Computed values

compound, case, functional, remark, solution energy (taking up fluorite CeO2 and giving off monoclinic HfO2) [eV per Ce]
a free-standing (001) film of 6 cation layers cut from polar orthorhombic (Pca21) HfO2, "polar axis c, 1×2 cell, with 2 × (OH⁻ added on the positive face and H⁺ added on the negative face), doped with 1 Ce for Hf per 52 Å² cell, dopants in the middle layers", PBEsol on r²SCAN+rVV10 geometries, not checked against measurements; includes a lasting rearrangement of the host, 0.457